First-principles data

MVS predicts that MgCdO2 in Pmmn has a theoretical Eg (direct) of 2.492 eV. PBEsol predicts that Co4Al4SiGe in C2/m has a B0 of 168 GPa.